DFT results

compound  system  method  remark  binding energy against the free atom (positive if bound) [eV]
a single Nb adatom on hydroxylated monoclinic HfO2(-111), with 2.3 terminal OH and 2.3 bridging OH per nm²  unreacted with the surface  PBEsol  the same calculation in r2SCAN+rVV10 missed its lab check; the program warned about an electronic state  3.12
a single Mn adatom on bare RuAl(110)  unreacted with the surface  r2SCAN+rVV10  this method missed its lab check; the program warned about an electronic state; the slab's magnetism may be an artefact  3.49
a single Re adatom on Ag(111)  unreacted with the surface  r2SCAN+rVV10  this method missed its lab check  2.22
single Pt adatom on Si(100)-(2×1):H (1 H per Si dimer atom)  including any reaction with the surface  HSE06+D3(BJ)//r2SCAN+rVV10  the same calculation in r2SCAN+rVV10 missed its lab check; an atom lies within the surface; it reacts with the surface, and a lower structure may well be missing  5.18
Sb monomer on bare MgO(100)  unreacted with the surface  rev-vdW-DF2  the same calculation in r2SCAN+rVV10 missed its lab check  0.70
Mn monomer on bare TiC(100)  unreacted with the surface  RPBE  the same calculation in r2SCAN+rVV10 missed its lab check  1.53
a single In adatom on bare NiAl(110)  unreacted with the surface  RPBE  the same calculation in r2SCAN+rVV10 missed its lab check  2.19
single Fe adatom on bare rutile TiO2(110)  unreacted with the surface  PBEsol  the same calculation in r2SCAN+rVV10 missed its lab check; depends on the slab's thickness  3.36
single Nb adatom on clean α-Al₂O₃(0001)  unreacted with the surface  rev-vdW-DF2  the same calculation in r2SCAN+rVV10 missed its lab check; the program warned about an electronic state  3.45
Sb monomer on bare GaAs(110)  unreacted with the surface  r2SCAN+rVV10  this method missed its lab check  1.91
a single In adatom on monolayer 1T-HfS2  unreacted with the surface  r2SCAN+rVV10  this method missed its lab check  2.26
isolated Ta adatom on O-covered Mo(110) (0.5 ML O in threefold hollows, 2×1 structure)  including any reaction with the surface  RPBE  the same calculation in r2SCAN+rVV10 missed its lab check; it reacts with the surface, and a lower structure may well be missing  6.19
single Mn adatom on α-cristobalite SiO2(101) with 2.4 OSiMe3 and 2.4 OH per nm²  unreacted with the surface  rev-vdW-DF2  the same calculation in r2SCAN+rVV10 missed its lab check; an atom lies within the surface  0.29
single Co adatom on bare CoSi2(111), ending in a Si-Co-Si trilayer  unreacted with the surface  RPBE  the same calculation in r2SCAN+rVV10 missed its lab check  4.87
single In adatom on monolayer MoSe₂  unreacted with the surface  rev-vdW-DF2  the same calculation in r2SCAN+rVV10 missed its lab check  1.17
isolated Re adatom on Cu(111)  unreacted with the surface  r2SCAN+rVV10  this method missed its lab check  3.13
a single Nb adatom on bare β-Si3N4(0001)  unreacted with the surface  r2SCAN+rVV10  this method missed its lab check; rests on an intact structure that is metastable against reacting with the surface; the surface is metastable, as it has a lower form  6.96
isolated Mg adatom on Al(111)  unreacted with the surface  PBEsol  the same calculation in r2SCAN+rVV10 missed its lab check  1.20
isolated Nb adatom on Ta(110)  unreacted with the surface  PBEsol  the same calculation in r2SCAN+rVV10 missed its lab check; the program warned about an electronic state  6.50
Pd monomer on bare TaC(100)  unreacted with the surface  RPBE  the same calculation in r2SCAN+rVV10 missed its lab check  2.64